Computed values

crystal	space group	case	functional	remark	result
tetragonal TaRhCoZn(100) surface	No. 119	8.0 Å film	HSE06	-	near-Fermi-level density of states (DOS, window half-width ≈ 0.2 eV) 0.553 states/eV per atom
trigonal Ni$_{9}$PbGe$_{2}$	No. 164	-	r²SCAN+rVV10	-	theoretical VBM–CBM gap 0.00 eV
tetragonal Co$_{2}$NiAl$_{3}$	No. 123	neutral interstitial N (N$_{\mathrm{i}}$), 24-atom cell, from the pure elements	vdW-DF-cx	doubtful: it includes the strain energy of another functional's geometry	ΔE$_{f}$ 1.38 eV
monoclinic TiVO$_{4}$	No. 11	P incorporated on the O sublattice (P$_{\mathrm{O}}$) (site 4 of 4), 1 in 16	MS1	-	total magnetization of the cell 3 μ_B; largest single-site spin moment (m$_{max}$) 1.011 μ_B
ScTi3	P63/mmc	Lu substituting for Sc, 1 in 6	r²SCAN	-	near-Fermi-level density of states (DOS, window half-width ≈ 0.4 eV) 1.141 states/eV per atom
monoclinic hafnium disilicide (HfSi$_{2}$)	No. 15	Nb incorporated on the Si sublattice (Nb$_{\mathrm{Si}}$) (next to 4 Hf and 4 Si), 1 in 20	HSE06	-	near-Fermi-level density of states (DOS, window half-width ≈ 0.4 eV) 0.266 states/eV per atom
monoclinic As2 B1 Ga2 Sb1	Cm	zinc at the boron position, 1 in 5	PBEsol	-	substitution energy -0.26 eV
tetragonal TiW$_{7}$	No. 123	-	SG4	-	near-Fermi-level density of states (DOS, window half-width ≈ 0.4 eV) 0.430 states/eV per atom
monoclinic AgCuNiSn	No. 11	-	PBEsol	-	average volume per atom 14.7 A^3/atom
tetragonal IrPt(001) surface	No. 141	11.6 Å film	PBEsol	-	theoretical VBM–CBM gap 0.00 eV
monoclinic Mn$_{2}$Fe$_{4}$PdNi$_{5}$	No. 10	-	HSEsol	-	near-Fermi-level density of states (DOS, window half-width ≈ 0.4 eV) 0.424 states/eV per atom; spin polarization P close to the Fermi level -46.41 %; largest single-site spin moment (m$_{max}$) 3.815 μ_B
tetragonal ZrNbO$_{4}$(110) surface	No. 109	7.2 Å film	r²SCAN	-	mean nearest-neighbour (NN) spacing 1.946 angstrom; film thickness (nucleus to nucleus) 6.908 angstrom; minimum interatomic distance 1.874 angstrom
trigonal Ca$_{2}$PbBr$_{6}$	No. 162	-	r²SCAN+rVV10	-	theoretical VBM–CBM gap 4.07 eV
hexagonal Ru$_{2}$CoNi(11$\bar{2}$0) surface	No. 187	3.9 Å film	r²SCAN	doubtful: it includes the strain energy of another functional's geometry	surface energy σ 2.72 J/m²
cubic Ca$_{4}$MgAu	No. 216	In incorporated on the Mg sublattice (In$_{\mathrm{Mg}}$), 1 in 4	r²SCAN	-	lattice parameter a 14.56 angstrom; ⟨d⟩ from the doped site to its 12 NNs 3.484 angstrom; relative change in volume per atom -1.612 %
tetragonal MnCo$_{4}$Ga$_{5}$(110) surface	No. 123	7.9 Å film	HSE06	-	net magnetic moment μ 1.01 μB per atom